With HSE06, we obtain for the (100) surface of WPtNi2 (I-4m2) (7.3 Å film) a density of electronic states g(E) within roughly 0.2 eV on either side of the Fermi level of 0.434 states/eV per atom. With HSE06, we obtain for the (001) surface plane of pyrite LiO2 (thickness t = 4.8 Å) a density of electronic states g(E) within roughly 0.2 eV on either side of the Fermi level of 0.282 states/eV per atom. With r²SCAN, we obtain for the (001) surface plane of Ti6CO2 (Pnnm, #58) (thickness t = 8.9 Å) a density of electronic states g(E) within roughly 0.2 eV on either side of the Fermi level of 0.793 states/eV per atom. With r²SCAN, we obtain for the (100) surface plane of La5IrGa2 (Pbam, #55) (thickness t = 7.9 Å) a density of electronic states g(E) within roughly 0.2 eV on either side of the Fermi level of 1.032 states/eV per atom. Calculations on the (110) surface plane of La4Pd2Sn5 (C2/m, #12) (thickness t = 8.6 Å) with HSE06 yield a density of electronic states g(E) within roughly 0.2 eV on either side of the Fermi level of 0.444 states/eV per atom. Calculations on the (11-20) surface plane of Ti4InBiN2 (P-6m2, #187) (thickness t = 8.0 Å) with HSE06 yield a density of electronic states g(E) within roughly 0.2 eV on either side of the Fermi level of 0.413 states/eV per atom. Calculations on the (100) surface plane of Sr2CuO2ClI (I4mm, #107) (thickness t = 4.0 Å) with HISS yield a density of electronic states g(E) within roughly 0.2 eV on either side of the Fermi level of 0.112 states/eV per atom. Calculations on Mg4La2AuAg (Amm2, #38) with HSE06 yield a density of electronic states g(E) within roughly 0.2 eV on either side of the Fermi level of 0.515 states/eV per atom. Calculations on the (11-20) surface plane of La4Zn3Ga (R-3m, #166) (thickness t = 7.8 Å) with HISS yield a density of electronic states g(E) within roughly 0.2 eV on either side of the Fermi level of 0.566 states/eV per atom. Calculations on Ir3Ni (P-6m2) with r²SCAN yield a density of electronic states g(E) within roughly 0.2 eV on either side of the Fermi level of 1.336 states/eV per atom and an average Fermi velocity of 3.508 10⁵ m/s. With HISS, we obtain for a (001) film of MgZrSn (about 8 Å thick (on the ordered crystal's own axes), with Pb for the outermost Sn) a density of electronic states g(E) within roughly 0.2 eV on either side of the Fermi level of 0.380 states/eV per atom. With r²SCAN, we obtain for a (100)-oriented film of Ni3Ge (around 9 Å in thickness) a density of electronic states g(E) within roughly 0.2 eV on either side of the Fermi level of 0.893 states/eV per atom. With PBEsol, we obtain for the (10-10) surface plane of ReB2-type WB2 (P6_3/mmc, #194) (thickness t = 7.6 Å) a density of electronic states g(E) within roughly 0.2 eV on either side of the Fermi level of 0.289 states/eV per atom. With HSE12s, we obtain for the (110) surface of HfAs (Cmcm) (10.0 Å film) a density of electronic states g(E) within roughly 0.2 eV on either side of the Fermi level of 0.421 states/eV per atom. With r²SCAN, we obtain for the (110) surface plane of MgZrZn2 (Fm-3m, #225) (thickness t = 20.7 Å) a density of electronic states g(E) within roughly 0.2 eV on either side of the Fermi level of 0.385 states/eV per atom. With LDA, we obtain for Ta2NbAl2 (P4/mbm, #127) a density of electronic states g(E) within roughly 0.2 eV on either side of the Fermi level of 0.360 states/eV per atom. Calculations on a (100)-oriented film of PtZn3 (approx. thickness 8 Å, Ni instead of the outermost Pt) with HISS (remark: doubtful) yield a density of electronic states g(E) within roughly 0.2 eV on either side of the Fermi level of 0.247 states/eV per atom. With r²SCAN, we obtain for SnGe2 (I4_1/amd, #141) a density of electronic states g(E) within roughly 0.2 eV on either side of the Fermi level of 0.043 states/eV per atom. Calculations on the (110) surface plane of Zr3TaSi2 (Fmm2, #42) (thickness t = 6.8 Å) with rMS-RPBEl yield a density of electronic states g(E) within roughly 0.2 eV on either side of the Fermi level of 0.877 states/eV per atom. Calculations on the (11-20) surface plane of Ti2InN (R3m, #160) (thickness t = 4.6 Å) with HSE06 yield a density of electronic states g(E) within roughly 0.2 eV on either side of the Fermi level of 0.267 states/eV per atom. Calculations on the (110) surface plane of NiAgAl2 (P4/mmm, #123) (thickness t = 6.1 Å) with r²SCAN (remark: doubtful) yield a density of electronic states g(E) within roughly 0.2 eV on either side of the Fermi level of 0.218 states/eV per atom. With TASK, we obtain for the (001) surface plane of Sc2Ti2Sn2N (I4/mmm, #139) (thickness t = 14.7 Å) a density of electronic states g(E) within roughly 0.2 eV on either side of the Fermi level of 0.682 states/eV per atom. With HSEsol, we obtain for a (110)-oriented film of Ti3W2Zn (approx. thickness 9 Å, Hf instead of the outermost Ti) a density of electronic states g(E) within roughly 0.2 eV on either side of the Fermi level of 0.721 states/eV per atom. Calculations on TlFeSe2 (C2/m, #12) with optB88-vdW (remark: not the ground state; doubtful) yield a density of electronic states g(E) within roughly 0.2 eV on either side of the Fermi level of 0.666 states/eV per atom.